Computed values

potarite (PdHg) (space group P4/mmm), pH: 14 by r2SCAN → potential at which OH adsorbs in r2SCAN 0.95 V, electrosorption valency of OH in r2SCAN -1.0